Calculated properties

Within hybrid DFT (HSE06), oxygen vacancy in amorphous mixed In–Zn oxide, metal ratio In:Zn = 1:2 (sample #7 (156 atoms), Fermi level at the CBM, relative to ½O2) (remark: a learned potential made the glass; not checked against measurements) is found to have a formation energy E^f[X^q] of the lowest-energy site, q = 0 of 2.55 eV.